Calculated properties

According to GGA-PBEsol, Bi1 Ge1 Sc1 Te4 in I-4m2, tetragonal (remark: doubtful: the cell and its end members may not have kept one structure) has a mixing energy relative to GeSc2Te4 and GeBi2Te4 in the I-4m2 structure of 24.46 meV/atom.